Calculations on the sodium magnesium cobalt oxide Na2MgCo3O8 (C2/m, monoclinic) with r²SCAN+U yield a convex hull distance ΔE_hull of 49 meV/atom and a theoretical density of 4.05 g/cm³.